First-principles data

At the TASK level, As on Si's site near the interface of SiO2 on Si(001) (model 3) (z = 1.6 Å into a-SiO2 (z = 0 at interface 2), bonding neighbors: 4 O) (remark: one site in one model; shallow levels aren't counted) shows a most stable defect charge state with the Fermi energy at the top of the silicon valence band of 1 e and an equilibrium charge state at EF = EC in Si of -1 e.